Calculated properties

* NpOSe (P4/nmm), (100) surface, 5.7 Å film: SOGGA magnetization M 1.0 μB per atom
* tetragonal Rh3Ni4(101) surface (No. 139), film thickness 7.8 Å: r²SCAN magnetization M 0.9 μB per atom